## C6H9F6NdO9 in P-1
r2SCAN+rVV10 results
energy separation between the two highest valence bands: 0.00 eV

## ScTaO4 in Pnc2
r²SCAN results
energy separation between the two highest valence bands: 0.01 eV

## Pb2(CN2)Cl2 in C2/m
r²SCAN results
energy separation between the two highest valence bands: 0.77 eV

## GeOF2 in Pnna
r2SCAN+rVV10 results
energy separation between the two highest valence bands: 0.00 eV

## Rb3TlCr2O8 in P-3m1
r²SCAN results
energy separation between the two highest valence bands: 0.49 eV

## C16H13NO2 in P-1
r2SCAN+rVV10 results
energy separation between the two highest valence bands: 0.02 eV

## Cu2S in Pn-3m
r²SCAN results
energy separation between the two highest valence bands: 0.00 eV

## KTl2TbBr6 in R3
r2SCAN+rVV10 results
energy separation between the two highest valence bands: 0.08 eV